DFT results

formula	symmetry	case	theory	remark	E_f [eV]
tetragonal Mg4GaSn3	P4/mmm	neutral gallium-on-magnesium antisite (13-fold site), 32-atom cell, from the pure elements	PBEsol	-	0.36
trigonal ordered GaP0.375As0.25Sb0.375	P3m1	neutral phosphorus interstitial, 48-atom cell, from the pure elements	r²SCAN+rVV10	doubtful: it includes the strain energy of another functional's geometry	2.01
SrRu2GeP	I4mm	neutral Ge interstitial, 25-atom cell, from the pure elements	SevenNet-l3i5 (machine-learned potential)	-	2.18
monoclinic Y4BiAs2Se	P2/m	neutral arsenic vacancy (site 2 of 2), 32-atom cell, from the pure elements	LDA	doubtful: it includes the strain energy of another functional's geometry	4.26